Calculated properties

| Formula | Space group | System | Method | Remark | Result |
|---|---|---|---|---|---|
| ZrPd6Bi intermetallic | No. 123 | Cd_{Bi} defect, 1 out of 4 | vdW-DF2 | - | electronic density of states near the Fermi level (within about 0.4 eV) 0.327 states/eV per atom |
| SrMg6Au4 intermetallic | No. 187 | neutral Va_{Mg} defect (12-fold site), 33-site supercell | rev-vdW-DF2 | - | electronic density of states near the Fermi level (within about 0.4 eV) 0.416 states/eV per atom |
| V3W5 | Im-3m | Sn substituting for V, 1 in 12 | r2SCAN | - | electronic density of states near the Fermi level (within about 0.4 eV) 0.678 states/eV per atom |
| CaNiAsN | No. 129 | Sr_{Ca} defect, 1 out of 8 | HSE06 | - | electronic density of states near the Fermi level (within about 0.4 eV) 0.298 states/eV per atom |
| hexagonal close-packed yttrium | - | - | r2SCAN+rVV10+SOC | - | electronic density of states near the Fermi level (within about 0.4 eV) 1.605 states/eV per atom |
| BaAu11Zn | P-1 | neutral Au vacancy (next to 10 Au), 26-atom cell | SOGGA | - | electronic density of states near the Fermi level (within about 0.4 eV) 0.290 states/eV per atom |
| Sr3Ni4Sb4 | I-42m | neutral Ni vacancy, 33-atom cell | r2SCAN | - | electronic density of states near the Fermi level (within about 0.4 eV) 0.630 states/eV per atom |
| BaPt2Al2 intermetallic | No. 67 | - | r2SCAN+SOC | - | electronic density of states near the Fermi level (within about 0.4 eV) 0.528 states/eV per atom |
| Pd4In3Al intermetallic | No. 123 | - | HISS | doubtful | electronic density of states near the Fermi level (within about 0.4 eV) 0.219 states/eV per atom |
| Ti2TaNbAl12 intermetallic | No. 123 | Hg_{Al} defect (next to 8 Al and 4 Nb), 2.08% Hg-doped | PBEsol | - | electronic density of states near the Fermi level (within about 0.4 eV) 0.332 states/eV per atom |
| Hf3Zr2Se6Te4 | No. 156 | Sn_{Zr} defect (site 1 of 2), 1 out of 6 | TASK | - | electronic density of states near the Fermi level (within about 0.4 eV) 0.137 states/eV per atom |
| V4C3 | Cmmm | neutral C vacancy (site 2 of 2), 28-atom cell | PBEsol | - | electronic density of states near the Fermi level (within about 0.4 eV) 0.630 states/eV per atom |
| LaAg2Al3 intermetallic | No. 191 | neutral Al_{Ag} defect, 36-site supercell | r2SCAN+SOC | - | electronic density of states near the Fermi level (within about 0.4 eV) 0.324 states/eV per atom |
| chromium manganese telluride (Cr3Mn3Te8) | No. 166 | Mg_{Mn} defect (6-fold site), 1 out of 6 | r2SCAN+rVV10 | - | electronic density of states near the Fermi level (within about 0.4 eV) 0.200 states/eV per atom; spin polarization near the Fermi level 98.38 %; net spin magnetic moment per cell 41 μB; largest local magnetic moment (spin contribution) 4.387 μB |
| ruthenium iridium silicide (RuIr3Si2) | No. 26 | Ni_{Si} defect (10-fold site), 12.5% Ni-doped | r2SCAN+SOC | - | electronic density of states near the Fermi level (within about 0.4 eV) 0.626 states/eV per atom |
| PtAu5Cu6 intermetallic | No. 71 | neutral Va_{Cu} defect (next to 7 Au, 4 Cu and 1 Pt), 36-site supercell | r2SCAN | - | electronic density of states near the Fermi level (within about 0.4 eV) 0.252 states/eV per atom |
| TiV4W intermetallic | No. 216 | Nb_{W} defect, 1 out of 4 | PBEsol | - | electronic density of states near the Fermi level (within about 0.4 eV) 1.368 states/eV per atom |
| Co3Pt5 | Cmmm | neutral Pt vacancy (site 2 of 3), 32-atom cell | PBEsol | - | electronic density of states near the Fermi level (within about 0.4 eV) 1.260 states/eV per atom; spin polarization near the Fermi level -47.50 %; net spin magnetic moment per cell 29.34 μB; largest local magnetic moment (spin contribution) 1.963 μB |
| Pd12In3Sn intermetallic | No. 123 | Ga_{In} defect (site 1 of 2), 1 out of 6 | r2SCAN+D3(BJ)-ATM | - | electronic density of states near the Fermi level (within about 0.4 eV) 0.661 states/eV per atom |
| Nb2CrCo intermetallic | No. 123 | - | HISS | - | electronic density of states near the Fermi level (within about 0.4 eV) 0.538 states/eV per atom |
| CaMg2Y3 intermetallic | No. 123 | - | HSE06 | - | electronic density of states near the Fermi level (within about 0.4 eV) 0.818 states/eV per atom |
| lanthanum copper silicide (La2Cu3Si) | No. 194 | - | r2SCAN+rVV10 | - | electronic density of states near the Fermi level (within about 0.4 eV) 0.394 states/eV per atom |
| Zr10FeSb5 | C2 | - | r2SCAN | - | electronic density of states near the Fermi level (within about 0.4 eV) 0.738 states/eV per atom; spin polarization near the Fermi level -3.24 %; largest local magnetic moment (spin contribution) 2.814 μB |
| TaTiCo6 intermetallic | No. 25 | - | vdW-DF-C09 | - | electronic density of states near the Fermi level (within about 0.4 eV) 1.187 states/eV per atom; spin polarization near the Fermi level -43.27 %; largest local magnetic moment (spin contribution) 1.131 μB |
| iridium indium selenide (Ir4InSe8) | No. 119 | Rh_{Ir} defect, 1 out of 8 | OFR2 | - | electronic density of states near the Fermi level (within about 0.4 eV) 0.491 states/eV per atom |
| RhCoAl2 | Fm-3m | Ga substituting for Co, 1 in 8 | PBEsol | - | electronic density of states near the Fermi level (within about 0.4 eV) 0.482 states/eV per atom |
| niobium molybdenum selenide (Nb2MoSe6) | No. 2 | - | GFN1-xTB (tight binding) | doubtful: it relaxed to a cell whose proportions differ from the given one's by over 8% | electronic density of states near the Fermi level (within about 0.4 eV) 0.639 states/eV per atom |
| SrLa2Bi9 intermetallic | No. 123 | - | SCAN+rVV10 | - | electronic density of states near the Fermi level (within about 0.4 eV) 0.514 states/eV per atom |
| A15 Nb3Sn | Pm-3n | Be substituting for Sn, 1 in 8 | r2SCAN | - | electronic density of states near the Fermi level (within about 0.4 eV) 1.094 states/eV per atom |
| B1 ytterbium arsenide | - | Y_{Yb} defect, 1 out of 16 | SOGGA | - | electronic density of states near the Fermi level (within about 0.4 eV) 0.120 states/eV per atom |
| WFe2Pt3 intermetallic | No. 123 | - | r2SCAN | - | electronic density of states near the Fermi level (within about 0.4 eV) 0.586 states/eV per atom; spin polarization near the Fermi level -29.05 %; largest local magnetic moment (spin contribution) 3.257 μB |
| 4H(a)-tantalum diselenide | - | S_{Se} defect (site 1 of 4), 1 out of 24 | optB88-vdW | - | electronic density of states near the Fermi level (within about 0.4 eV) 0.672 states/eV per atom |